Calculated properties

Calculations on the Si–Ge complex (Si_Al–Ge_Al) in wurtzite aluminum nitride (P6₃mc) (charge -1, spin 1/2, about Cs symmetry, nucleus: Al with 4 N at 1.83 to 1.95 Å, 3.24 Å from the atom with the most spin, mean of 2 alike) with DD-PBE0 on HSE06 geometries (remark: this charge is never the stable one; the isotropic part lacks core polarization) yield an isotropic ²⁷Al hyperfine coupling a of 8.89 MHz and an axial ²⁷Al hyperfine coupling b (A∥ = a + 2b) of 0.69 MHz.